Calculated properties

GGA-PBE gives the (010) surface of TaVO5 [P21/m] (3.7 Å film) a surface formation energy of 0.46 J/m².

GGA-PBEsol gives trigonal CoNiAl [#156] a unit-cell parameter a of 2.600 angstrom and a unit-cell edge length c of 5.845 angstrom.

GGA-PBE predicts that a neutral Ba vacancy in double perovskite Ba2MgWO6 [Fm-3m] (30-atom cell) has a total magnetic moment per cell of 2 μB and a maximum local spin moment of 0.199 μB.

GGA-PBE gives a neutral C interstitial in L12 MnNi$_{3}$ (supercell size: 32 atoms, chemical potential limit: Ni-rich) an E$_{f}$ of 0.27 eV.